{"formula": "Al2FeMnPt2Ti2", "sg": "P-4m2", "case": "neutral Ti antisite on the Fe site (Ti_Fe), pure-element reservoirs, 32-atom supercell", "xc": "DFT-PBEsol", "remark": "doubtful", "energy of formation [eV]": 0.83}
{"formula": "In7GaTe3Se5", "sg": "P3m1", "case": "neutral Te-on-In antisite (site 2 of 7), 48-atom cell, from the pure elements", "xc": "SevenNet-0 (machine-learned potential)", "remark": "doubtful: it includes the strain energy of another functional's geometry", "energy of formation [eV]": 1.11}
{"formula": "Pb6S2SeTe3", "sg": "C2", "case": "neutral Te vacancy (site 1 of 3), 36-atom cell, from the pure elements", "xc": "vdW-DF2", "remark": "doubtful: it includes the strain energy of another functional's geometry", "energy of formation [eV]": 1.56}
{"formula": "glaserite-type K3Mo2NaO8", "sg": "P-3m1", "case": "neutral O-site vacancy (V_O) (2-fold site), pure-element reservoirs, 42-atom supercell", "xc": "DFT-r2SCAN", "energy of formation [eV]": 5.00}
{"formula": "ordered Ga0.875Al0.125P", "sg": "Cm", "case": "neutral Li interstitial defect (Li_i), pure-element reservoirs, 32-atom supercell", "xc": "DFT-r2SCAN", "energy of formation [eV]": 0.56}
{"formula": "AgCu5Ni", "sg": "I4mm", "case": "neutral Ag-site vacancy (V_Ag), pure-element reservoirs, 35-atom supercell", "xc": "DFT-r2SCAN", "energy of formation [eV]": 0.42}
{"formula": "Ba4SeTe3", "sg": "Cmmm", "case": "neutral Ba vacancy (next to 2 Se and 4 Te), 32-atom cell, from the pure elements", "xc": "DFT-PBEsol", "energy of formation [eV]": 6.25}
{"formula": "Cd2Hg4STe5", "sg": "P3m1", "case": "neutral S antisite on the Te site (S_Te) (site 5 of 5), pure-element reservoirs, 36-atom supercell", "xc": "DFT-r2SCAN", "energy of formation [eV]": 0.13}
{"formula": "YSc4AlN6", "sg": "C2/m", "case": "neutral Al-on-Sc antisite (site 2 of 2), 36-atom cell, from the pure elements", "xc": "DFT-PBEsol", "energy of formation [eV]": 1.97}
{"formula": "Sr2CdO3", "sg": "Imm2", "case": "neutral Cd vacancy, 30-atom cell, from the pure elements", "xc": "DFT-PBEsol", "energy of formation [eV]": 3.46}
{"formula": "Hf3O8Si", "sg": "P-43m", "case": "neutral O-site vacancy (V_O) (4-fold site), pure-element reservoirs, 48-atom supercell", "xc": "DFT-HSE06", "energy of formation [eV]": 6.18}
{"formula": "MgHf12Al3", "sg": "P4/mmm", "case": "neutral Hf vacancy (site 2 of 5), 32-atom cell, from the pure elements", "xc": "DFT-r2SCAN", "energy of formation [eV]": 2.07}